First-principles data

crystal, symmetry, system, method, remark, result
PtCoO2, R-3m, "Ni substituting for Co, 25% Ni", WC, doubtful, mean density of states in a window of roughly ±0.4 eV centred on E_F 0.346 states/eV per atom
(100)-oriented RbCl2 surface, #139, film thickness 9.0 Å, HSE06, -, CBM depth below vacuum 3.15 eV
InGa5TeSe3S2, #8, -, r2SCAN+D3(BJ), -, heat of formation -0.65 eV per atom
ScInZnSe3, P21/m, "(001) surface, 9.7 Å film", PBEsol, -, CBM depth below vacuum 3.92 eV
(110)-oriented AuCu2Zn surface, #47, film thickness 13.1 Å, PBEsol, -, surface energy σ 1.23 J/m²
Ce4Te3SeF4, #107, -, SevenNet-0 (machine-learned potential), -, S-wave velocity of the polycrystalline material 1.809 km/s; Θ_D (elastic) 213.6 K
La3Sn4Bi, #140, "Ge dopant on a Bi site (GeBi), substituted fraction x = 1/4", r2SCAN+SOC, doubtful: it includes the strain energy of another functional's geometry, substitution energy E_sub 0.06 eV
delta-molybdenum mononitride, #186, -, HSE06, -, mean density of states in a window of roughly ±0.4 eV centred on E_F 0.268 states/eV per atom
CaMgAg4, #216, "Au dopant on a Mg site (AuMg), substituted fraction x = 1/4", PBEsol, -, mean density of states in a window of roughly ±0.4 eV centred on E_F 0.463 states/eV per atom
(100)-oriented CdSbP surface, #5, film thickness 8.8 Å, r2SCAN, -, surface energy σ 0.50 J/m²
(010)-oriented Ti2HgBr4 surface, #12, film thickness 8.6 Å, PBEsol, -, ionization potential 3.70 eV
Cu3Au-type VIr3, -, "Au dopant on an Ir site (Au(Ir)), substituted fraction x = 1/24", r2SCAN+D3(BJ)-ATM+SOC, -, mean density of states in a window of roughly ±0.4 eV centred on E_F 0.677 states/eV per atom
(11-20)-oriented ordered MgSe0.25Te0.75 surface, #160, film thickness 4.5 Å, HSE06, -, surface energy σ 0.30 J/m²
Y4AuAg3, P4/mmm, "neutral Au interstitial, 32-atom cell", r2SCAN, -, mean density of states in a window of roughly ±0.4 eV centred on E_F 0.621 states/eV per atom
CdIn2S2Se2, #5, "Pb dopant on an In site (PbIn) (site 1 of 2), substituted fraction x = 1/10", LDA, -, net magnetic moment of the simulation cell (spin only) 0.926 μB; largest local magnetic moment (spin contribution) 0.189 μB
La4RhIn, #15, -, PBEsol, -, bulk elastic modulus 37 GPa